{"formula": "cubic lead monoselenide", "sg": "Fm-3m, #225", "case": "(111) cleavage, cleavage between adjacent Se and Pb planes spaced 1.78 Å apart", "xc": "PBEsol on rescaled r2SCAN geometries", "remark": "not checked against measurements; may be of another magnetic state", "maximum traction under rigid separation (estimated at the r2SCAN peak-traction opening) [GPa]": 13.0}